Calculated properties

Ni2Al3 in P-3m1, no. 164, vacancy-mediated Pd diffusion, Ni-substitutional, in a pair with V_Ni, rich limits at Δμi = 0 or zero vacancy formation energy, whichever is reached first, without other compounds by r2SCAN (remark: this method missed its lab check; the whole cell distorts, so it may depend on the cell's size; diffusion in real samples may be far faster) → activation energy for diffusion including vacancy formation in the nickel-rich limit 4.69 eV, activation energy for diffusion including vacancy formation in the aluminum-rich limit 3.10 eV
TaN in P-62m, no. 189, vacancy-mediated Ir diffusion, Ta-substitutional, in a pair with V_Ta, rich limits at Δμi = 0 or zero vacancy formation energy, whichever is reached first, without other compounds by optB86b-vdW on r²SCAN geometries (remark: the same calculation in r2SCAN missed its lab check; may not be converged with the cell's size; diffusion in real samples may be far faster) → activation energy for diffusion including vacancy formation in the tantalum-rich limit 6.30 eV, activation energy for diffusion including vacancy formation in the nitrogen-rich limit 3.62 eV
RuTi in Pm-3m, no. 221, vacancy-mediated Ga diffusion, Ru-substitutional, in a pair with V_Ru, rich limits at Δμi = 0 or zero vacancy formation energy, whichever is reached first, without other compounds by RPBE on r²SCAN geometries (remark: the same calculation in r2SCAN missed its lab check; an upper bound; diffusion in real samples may be far faster) → activation energy for diffusion including vacancy formation in the ruthenium-rich limit 6.33 eV, activation energy for diffusion including vacancy formation in the titanium-rich limit 4.85 eV
Nb2N in P-31m, no. 162, vacancy-mediated In diffusion, Nb-substitutional, in a pair with V_Nb, rich limits at Δμi = 0 or zero vacancy formation energy, whichever is reached first, without other compounds by RPBE on r²SCAN geometries (remark: the same calculation in r2SCAN missed its lab check; diffusion in real samples may be far faster) → activation energy for diffusion including vacancy formation in the niobium-rich limit 5.50 eV, activation energy for diffusion including vacancy formation in the nitrogen-rich limit 4.28 eV
VN in P-6m2, no. 187, vacancy-mediated Bi diffusion, N-substitutional, in a pair with V_N, rich limits at Δμi = 0 or zero vacancy formation energy, whichever is reached first, without other compounds by RPBE on r²SCAN geometries (remark: the same calculation in r2SCAN missed its lab check; a structure wasn't relaxed in its final electronic state; an upper bound; diffusion in real samples may be far faster) → activation energy for diffusion including vacancy formation in the vanadium-rich limit 3.98 eV, activation energy for diffusion including vacancy formation in the nitrogen-rich limit 5.92 eV
Mo2C in Pbcn, no. 60, vacancy-mediated Sb diffusion, substituting for Mo, with an Mo vacancy partner, cell setting a < c < b, rich conditions bounded by the elemental phases or by spontaneous vacancy formation, other compounds neglected by optB86b-vdW on r²SCAN geometries (remark: the same calculation in r2SCAN missed its lab check; diffusion in real samples may be far faster) → activation energy for diffusion including vacancy formation in the molybdenum-rich limit 4.81 eV, activation energy for diffusion including vacancy formation in the carbon-rich limit 4.53 eV
ZrSi2 in Cmcm, no. 63, vacancy-mediated Pd diffusion, replacing Si, paired with a vacancy on the Si sublattice, axis lengths c < a < b, element-rich limits from the pure elements or spontaneous vacancy formation, ignoring other compounds by r2SCAN (remark: this method missed its lab check; diffusion in real samples may be far faster) → activation energy for diffusion including vacancy formation in the zirconium-rich limit 1.68 eV, activation energy for diffusion including vacancy formation in the silicon-rich limit 2.47 eV
HfN in Fm-3m, no. 225, vacancy-mediated Zr diffusion, Hf-substitutional, in a pair with V_Hf, rich limits at Δμi = 0 or zero vacancy formation energy, whichever is reached first, without other compounds by r2SCAN (remark: this method missed its lab check; diffusion in real samples may be far faster) → activation energy for diffusion including vacancy formation in the hafnium-rich limit 5.63 eV, activation energy for diffusion including vacancy formation in the nitrogen-rich limit 4.75 eV